{"formula": "MoPtRhRu", "sg": "Pmmm", "xc": "GGA-PBEsol", "Poisson's ratio νH in the Hill approximation": 0.264, "longitudinal sound speed in the polycrystalline material [km/s]": 6.149, "polycrystalline shear wave velocity [km/s]": 3.483, "Debye temperature from elastic constants [K]": 476.9}
{"formula": "Ti3NbW2Al2", "sg": "I4mm", "xc": "GGA-PBEsol", "E_form [eV atom⁻¹]": -0.26}
{"formula": "Hg2SSe4TeZn4", "sg": "C2", "xc": "PET-OMat-S+D3(BJ) (machine-learned potential)", "volume [Å³/atom]": 25.1}
{"formula": "CdMg2Se3", "sg": "Immm", "xc": "optB86b-vdW", "volume [Å³/atom]": 21.5}
{"formula": "BiSbSn2Te5", "sg": "R3m", "xc": "DFT-LDA", "volume [Å³/atom]": 32.2}
{"formula": "NiAlCu2", "sg": "I-4m2", "xc": "MACE-MPA-0 (machine-learned potential)", "volume [Å³/atom]": 12.0}
{"formula": "CaF2", "sg": "Pnma", "xc": "MS-PBEl", "calculated bandgap [eV]": 8.15, "observed": "CaF2 (Fm-3m): band gap 12.0 eV (298 K)"}
{"formula": "AgGaW", "sg": "P4/nmm", "xc": "PET-MAD-S 1.6 (machine-learned potential)", "volume [Å³/atom]": 16.1}
{"formula": "GaNiPdZr", "sg": "F-43m", "case": "with the lattice vectors of ZrPdNiSn", "xc": "mBEEF", "N(E) within ~0.2 eV of EF [states/eV per atom]": 0.727, "mean Fermi speed [10⁵ m/s]": 3.864, "largest local spin magnetic moment μ_spin [μB]": 0.000}
{"formula": "ScIn2S4Br", "sg": "C2/m", "case": "on the lattice of ScBi2S4Br", "xc": "HSE", "nearest-neighbor distance averaged over all atoms [Å]": 2.662, "mean distance d_avg of the 3 nearest atoms from the In site [Å]": 2.572}
{"formula": "BaBrKSe", "sg": "P4/mmm", "case": "with the lattice vectors of KBaSeCl", "xc": "HSE", "calculated bandgap [eV]": 3.19}
{"formula": "As3Ga3InP", "sg": "P3m1", "xc": "HSE", "volume [Å³/atom]": 23.6}
{"formula": "LiOsSiV", "sg": "F-43m", "xc": "GGA-PBEsol", "lowest zone-centre optic mode frequency (negative when imaginary) [cm⁻¹]": 238.2}
{"formula": "Ag2SSe3Y2", "sg": "Cm", "case": "external pressure of 6 GPa", "xc": "GGA-PBEsol", "lowest zone-centre optic mode frequency (negative when imaginary) [cm⁻¹]": 62.63, "⟨ε∞⟩": 9.482, "n_avg (long-wavelength limit, mean over directions)": 3.079}
{"formula": "Al5As3In2Sb4", "sg": "R3m", "xc": "PET-OMAD-S+D3(BJ) (machine-learned potential)", "volume [Å³/atom]": 27.0}
{"formula": "B4CrV", "sg": "Pmmm", "xc": "DFT-LDA", "calculated bandgap [eV]": 0.00}
{"formula": "Ag2AlInS3Se", "sg": "P1", "xc": "SevenNet-0+D3(BJ) (machine-learned potential)", "volume [Å³/atom]": 23.4}
{"formula": "KTe2Tl", "sg": "I4/mcm", "xc": "DFT-LDA", "B0 [GPa]": 23}
{"formula": "lanthanum yttrium oxide (LaYO3)", "sg": "R-3", "xc": "mBEEF", "volume [Å³/atom]": 16.0}
{"formula": "Al2Mn3Zr", "sg": "P4/mmm", "xc": "r²SCAN", "volume [Å³/atom]": 15.7}
{"formula": "K2LiNaSSe", "sg": "Pmm2", "case": "+0.5% isotropic strain within the (100) plane", "xc": "HSE", "calculated bandgap [eV]": 3.48}
{"formula": "C2CuNa", "sg": "P4/mmm", "xc": "PET-MAD-S 1.6 (machine-learned potential)", "volume [Å³/atom]": 17.0}
{"formula": "CaCd3Cl4F4", "sg": "Pm", "xc": "DFT-LDA", "electron effective mass [m₀]": 0.41}
{"formula": "CsLaS2", "sg": "R3m", "xc": "MACE-MPA-0 (machine-learned potential)", "volume [Å³/atom]": 33.3}
{"formula": "AsB4N2P", "sg": "P3m1", "case": "external pressure of 12 GPa", "xc": "r²SCAN", "remark": "without LO-TO splitting", "maximum zone-center phonon frequency (no LO-TO splitting) [cm⁻¹]": 1034}
{"formula": "Cd2SSe2Zn", "sg": "Imm2", "xc": "AM05", "remark": "without LO-TO splitting", "maximum zone-center phonon frequency (no LO-TO splitting) [cm⁻¹]": 274}
{"formula": "Ag3CuIn2", "sg": "P2/m", "xc": "r2SCAN+rVV10", "volume [Å³/atom]": 17.6}
{"formula": "InGaScAsS3", "sg": "Cm", "xc": "GGA-PBEsol", "remark": "doubtful", "⟨ε∞⟩": 7.231, "n_avg (long-wavelength limit, mean over directions)": 2.689}
{"formula": "LiSn2I5", "sg": "C2", "case": "+1% uniaxial strain along [100]", "xc": "r²SCAN", "volume [Å³/atom]": 40.4}
{"formula": "AsCuHg", "sg": "P6_3mc", "xc": "GGA-PBEsol", "N(E) within ~0.2 eV of EF [states/eV per atom]": 0.328}
{"formula": "BCaPPt2", "sg": "I4mm", "xc": "HSE", "calculated bandgap [eV]": 0.00}
{"formula": "Al3CuPtRh", "sg": "Pmm2", "xc": "GGA-PBEsol", "lowest zone-centre optic mode frequency (negative when imaginary) [cm⁻¹]": 94.31, "electron-phonon coupling constant λ": 0.421, "average distance an electron travels between collisions at room temperature [nm]": 6.789}